Computed values

GaAlSb₂ (P4̄m2), Ru_Al defect, ordered alloy by r2SCAN+rVV10 (remark: this charge state isn't settled) -> nearest-neighbour Ru–Sb distance, charge state -1 2.55 Å, Δr(Ru) from the lattice site, q = -1 0.02 Å